DFT results

formula, space group, system, theory, result
monoclinic Ni3In4, #12, "(110) surface plane, slab thickness = 11.6 Å", HSE06 hybrid DFT, calculated band-gap energy 0.00 eV
rhombohedral MgZr3, #166, "(10-10) surface plane, slab thickness = 9.1 Å", PET-MAD-S 1.6 (machine-learned potential), surface energy σ 1.53 J m⁻²
FeCoGa, I4mm, -, HSE06 hybrid DFT, net magnetization 1.52 Bohr magnetons per atom
V2Mo2S4TeSe3, Pm, -, rev-vdW-DF2, "mean density of states in a window of roughly ±0.4 eV centred on EF 0.354 states/eV per atom; spin polarization ratio near the Fermi energy -22.25 %; maximum atom-resolved spin moment 0.744 Bohr magnetons; E_mix (ref. VMoS2Te2 and VMoS2Se2, both R3m) 3.899 meV/atom"